hybrid DFT (HSE06) run on Sr4MgS5 (space group I4/mmm) finished: V/N = 26 Å³ per atom